Computed values

thallous borohydride (TlBH₄) (space group Imm2) / r2SCAN / energy above the convex hull: 11 meV/atom / crystal binding energy relative to isolated atoms: 3.01 eV per atom / calculated density: 4.68 g/cm3 / heat of formation with spin-orbit effects included: -0.045 eV per atom